Computed values

PET-OMAD-S+D3(BJ) (machine-learned potential) run on In2O3 [C2/m], +2% biaxial strain in the (100) plane, other dimensions held finished: strain energy = 10.41 meV/atom, average of the two in-plane principal stresses (tension taken as positive) = 6.107 GPa
GGA-PBEsol run on 2H-gallium(III) antimonide, +2.4% uniaxial strain along [11-20] finished: strain energy = 3.721 meV/atom, uniaxial stress (tension positive) = 1.820 GPa
GGA-PBE run on ordered Sn0.25Si0.25Ge0.5 [P-4m2, tetragonal], -3% uniaxial strain along [100], other dimensions held finished: strain energy = 8.416 meV/atom, uniaxial stress (tension positive) = -3.510 GPa
PET-OMat-S (machine-learned potential) run on Ag3Cu2NiSn2 [Pm], +1.5% biaxial strain in the (001) plane finished: strain energy = 2.196 meV/atom, average of the two in-plane principal stresses (tension taken as positive) = 1.430 GPa
GGA-PBE run on B1 barium monoselenide, +0.8% biaxial strain in the (001) plane finished: strain energy = 1.028 meV/atom, average of the two in-plane principal stresses (tension taken as positive) = 0.682 GPa
SevenNet-0 (machine-learned potential) run on VPd3Ni2SiGe2 [Pm, monoclinic], -2.4% biaxial strain in the (001) plane (remark: doubtful: it relaxed to a cell whose proportions differ from the given one's by over 8%) finished: strain energy = 7.827 meV/atom, average of the two in-plane principal stresses (tension taken as positive) = -3.878 GPa
GGA-PBEsol run on Ge6TeSe5 [Cm, monoclinic], +2.4% uniaxial strain along [001] finished: strain energy = -0.106 meV/atom, uniaxial stress (tension positive) = -0.021 GPa
GGA-PBE run on NaMnH3 [Pm-3m, cubic], +1.5% biaxial strain in the (111) plane (remark: not the ground state; doubtful: it includes the strain energy of another functional's geometry) finished: strain energy = -1.651 meV/atom
CHGNet 0.3.0 (machine-learned potential) run on HfTi2VO8 [Pmmm, orthorhombic], -3% uniaxial strain along [001] finished: strain energy = 10.86 meV/atom, uniaxial stress (tension positive) = -10.60 GPa
r²SCAN run on BaSr2Nb3O9 [P4/mmm, tetragonal], +2.4% biaxial strain in the (110) plane, other dimensions held (remark: doubtful) finished: strain energy = 18.43 meV/atom
PET-OMat-S (machine-learned potential) run on GeSi2O6 [C2, monoclinic], +1% uniaxial strain along [100] finished: strain energy = 0.292 meV/atom, uniaxial stress (tension positive) = 0.686 GPa
SevenNet-0 (machine-learned potential) run on MnPtGa [P6_3/mmc, hexagonal], -2.4% biaxial strain in the (0001) plane, other dimensions held finished: strain energy = 22.02 meV/atom, average of the two in-plane principal stresses (tension taken as positive) = -10.53 GPa